First-principles data

GGA-PBEsol run on Si4Ti5 (Pnma, orthorhombic), (031) facet finished: specific surface energy = 2.2 J m⁻²
r²SCAN run on Mn2Si2Sm (I4/mmm, tetragonal) (remark: 4f moments left out) finished: largest local moment = 3.37 Bohr magnetons, saturation magnetic polarisation Js = 0.00 T, magnitude of the spin polarisation of the Fermi-level density of states = 0.00 %, energy of the lowest non-ferromagnetic order relative to the ferromagnetic state = -72 meV per magnetic atom
the study of a defect (r2SCAN+rVV10, against HSE06's band edges) run on Sn2Te5 (C2/m, monoclinic), interstitial O atom (O_i) finished: defect formation energy (DFE) with EF at the center of the band gap, under defect-favoring growth conditions = 1.41 eV, midgap interstitial formation energy E_form relative to the elemental phase = -1.23 eV
r2SCAN+rVV10 run on magnesium tetraboride (MgB4) (Pnma, orthorhombic) finished: net magnetization = 0.0 μ_B/atom